First-principles data

TiN(111) having a complete layer of O at the next N positions with H on one O in three, as against amorphous SiO₂ with 4.1 OH/nm², initial uptake of tricarbonyl(trimethylenemethane)ruthenium after the inhibitor (dimethylamino)trimethylsilane (100 Pa; a full layer wherever it stays), at 10 Pa precursor by transition-state theory on rev-vdW-DF2//r²SCAN+rVV10 (no better than guessing on published processes) (remark: this method missed its lab check on sticking probabilities; first steps on ideal surfaces, not a film's selectivity; one patch of a glass that a learned potential made; the limits are for a further step that takes 1 s or no time; the reference surface relaxed to a lower form; the slab has a lower form; this approach missed its lab check on selectivity; uptake on SiO2 is rough; uptake on oxidised TiN is rough) => lower end of the estimated range of log10 of the oxidised TiN versus SiO₂ uptake-rate ratio at 150 °C 20.5, lower end of the estimated range of log10 of the oxidised TiN versus SiO₂ uptake-rate ratio at 250 °C 16.4, upper limit of the base-10 logarithm of the uptake rate on oxidised TiN relative to SiO₂ at 150 °C 25.7, upper limit of the base-10 logarithm of the uptake rate on oxidised TiN relative to SiO₂ at 250 °C 21.9